Simulation summary

interstitial molecular N2 in amorphous indium gallium oxide (In:Ga = 2:1), relative to gas-phase N2 with the Fermi level at the bottom of the conduction band, in the configuration beside a void that for defect charge 0 is molecular N2, one nitrogen atom bonded to no metal and the other to indium at 2.48 Å by HSE06 (remark: a learned potential made the glass; not checked against measurements; without dispersion; one site in one model) => E_form, charge state 0 2.80 eV
interstitial molecular N2 in amorphous In-Ga-Zn-O with In:Ga:Zn of 3:1:1, relative to gas-phase N2 with the Fermi level at the bottom of the conduction band, in the configuration beside a void that for defect charge 0 is molecular N2, one nitrogen atom bonded to no metal and the other to indium at 2.59 Å by HISS (remark: a learned potential made the glass; not checked against measurements; without dispersion; one site in one model) => E_form, charge state 0 1.56 eV
PF2 adsorbed on Si-terminated Mo5Si3(110) by RPBE//rev-vdW-DF2 (remark: the same calculation in rev-vdW-DF2 missed its lab check) => reaction energy to form it from the gases HF, PH3 and H2 -1.74 eV
O-vacancy defect near the SiO2–4H-SiC(1-100) interface, 0.3 Å into the amorphous SiO2 from interface 2, at a site bonded to 2 Si, Fermi level at the VBM of 4H-SiC, against O2 molecules by HSE06 (remark: one site in one model; not checked against measurements) => E_form(q = +2) 5.02 eV, E_form(q = +1) 5.35 eV, E_form(q = 0) 5.47 eV
Al(CH3)Cl adsorbed on the Mo(321) surface by optB88-vdW//rev-vdW-DF2 (remark: the same calculation in rev-vdW-DF2 missed its lab check; some starts fell apart, so it may be short-lived) => E_form using solid Al and CH4, HCl and H2 gases as references -2.87 eV
SiBr2I adsorbed on Si-terminated t-MoSi2(112) by r2SCAN+rVV10//rev-vdW-DF2 (remark: the same calculation in rev-vdW-DF2 missed its lab check) => formation energy relative to HBr(g), SiH4(g), HI(g) and H2(g) -3.73 eV
amorphous indium zinc oxide (In:Zn = 1:2 in atomic ratio) with interstitial oxygen, at a site where it rests at charge 0 as a peroxide ion, with O bonded to Zn at 1.97 Å, Zn at 2.08 Å, and O bonded to In at 2.13 Å, In at 2.23 Å, Zn at 2.42 Å, Fermi level at the conduction band minimum, against ½O2 by r2SCAN (remark: a learned potential made the glass; not checked against measurements, and a related check on crystals missed; a single hole may be bound too weakly; one site in one model) => E_form, charge state -1 0.74 eV
Ti(CH3NCH2)(N(CH3)2)3 adsorbed on Al-terminated Al3Ti(110) by optB88-vdW//rev-vdW-DF2 (remark: the same calculation in rev-vdW-DF2 missed its lab check) => E_form using solid Ti and CH4, NH3 and H2 gases as references 4.08 eV
Al(C2H5)(acac) adsorbed on Al/Rh-terminated RhAl(110), acac: acetylacetonate by rev-vdW-DF2 (remark: this method missed its lab check) => E_form using solid Al and CH4, H2O and H2 gases as references 2.91 eV
an interstitial O2 molecule in amorphous In-Zn oxide (In:Zn = 1:1), at a site beside a void where it rests at charge 0 as a triplet O2 molecule, with O bonded to Zn at 2.39 Å, and O bonded to Zn at 2.46 Å, Fermi level at the conduction band minimum, against O2 gas by HISS (remark: a learned potential made the glass; not checked against measurements, and a related check on crystals missed; without dispersion; one site in one model) => E_form, charge state 0 1.43 eV, E_form, charge state -1 0.30 eV
OH adsorbed on CoAl(110) exposing both Al and Co atoms by RPBE//rev-vdW-DF2 (remark: the same calculation in rev-vdW-DF2 missed its lab check) => formation energy relative to H2O(g) and H2(g) -0.30 eV
substitutional F at the O site in low-density amorphous InGaZnO4 (ρ = 5.53 g/cm³), where the host O had bonds of 1.96 Å to Zn and 2.05 and 2.07 Å to In, Fermi level at the bottom of the conduction band, with respect to 1/2 F2 and 1/2 O2 by DD-PBE0 (remark: a learned potential made the glass; not checked against measurements; one site in one model) => E_form, charge state +1 -0.55 eV
TiF adspecies on the Si termination of C54 TiSi2(111) by optB88-vdW//rev-vdW-DF2 (remark: the same calculation in rev-vdW-DF2 missed its lab check) => E_f [reference phases: Ti(s), HF(g), H2(g)] -2.45 eV
Zn(Me-amd) adsorbed on Rh(111), Me-amd: N,N'-dimethylacetamidinate by optB88-vdW//rev-vdW-DF2 (remark: the same calculation in rev-vdW-DF2 missed its lab check) => E_form using solid Zn and CH4, NH3 and H2 gases as references 2.50 eV
an interstitial N2 molecule in amorphous In-Ga-Zn oxide (In:Ga:Zn = 2:3:1), at a site beside a void where it rests at charge 0 as an N2 molecule, with N bonded to no metal, and N bonded to no metal, Fermi level at the conduction band minimum, against N2 gas by HSE06 (remark: a learned potential made the glass; not checked against measurements; without dispersion; one site in one model) => E_form, charge state 0 1.69 eV
SiCl adsorbed on Ni-terminated δ-Ni2Si(100) (axes b < a < c) by optB88-vdW//rev-vdW-DF2 (remark: the same calculation in rev-vdW-DF2 missed its lab check) => reaction energy to form it from the gases SiH4, HCl and H2 -1.66 eV
Ru(chd)(CO)2 adsorbed on Ru(0001), chd: 1,3-cyclohexadiene by RPBE//rev-vdW-DF2 (remark: the same calculation in rev-vdW-DF2 missed its lab check) => E_form using solid Ru and CH4, H2O and H2 gases as references 9.95 eV
substitutional fluorine impurity (F_O) in amorphous In-Ga-Zn-O of composition In:Ga:Zn = 2:1:1, O site, pre-defect bonds 1.91/1.95 Å to Zn and 2.18/2.28 Å to In, EF = EC, vs. ½F2 and ½O2 by DD-PBE0 (remark: a learned potential made the glass; not checked against measurements; one site in one model; includes a lasting rearrangement of the glass) => E_form, charge state -1 0.96 eV
Ti(CH3CH(CH3)O)2 adsorbed on Si/Ti-terminated Ti5Si3(0001) by r2SCAN+rVV10//rev-vdW-DF2 (remark: the same calculation in rev-vdW-DF2 missed its lab check; run without spin, with rev-vdW-DF2's change with spin added; the program warned about an electronic state) => E_form using solid Ti and CH4, H2O and H2 gases as references -0.17 eV
TiNBr2 adsorbed on TiN(100) exposing both N and Ti atoms by rev-vdW-DF2 (remark: this method missed its lab check) => E_form using solid Ti and HBr, NH3 and H2 gases as references -4.70 eV
CC(CF3)O adsorbed on the Ir(211) surface by rev-vdW-DF2 (remark: this method missed its lab check) => formation energy relative to CH4(g), H2O(g), HF(g) and H2(g) 4.63 eV
c-C(CH2CH3)(SiCl2)CHCHCHCH on NiSi(111) with mixed Ni/Si termination by rev-vdW-DF2 (remark: this method missed its lab check) => formation energy relative to CH4(g), SiH4(g), HCl(g) and H2(g) 3.18 eV
CH3NCCH* on ScSi(010) (Sc/Si termination, cell with c < a < b) by optB88-vdW//rev-vdW-DF2 (remark: the same calculation in rev-vdW-DF2 missed its lab check) => reaction energy to form it from the gases CH4, NH3 and H2 2.43 eV
substitutional fluorine impurity (F_O) in amorphous In-Ga-Zn-O of composition In:Ga:Zn = 3:1:2, at an O site originally bonded to Zn at 1.94 Å, Ga at 1.95 Å, Zn at 2.06 Å, In at 2.24 Å, Fermi level at the conduction band minimum, against ½F2 and ½O2 by HSE06 (remark: a learned potential made the glass; not checked against measurements; one site in one model; may include the glass's own relaxation) => E_form, charge state +1 -0.61 eV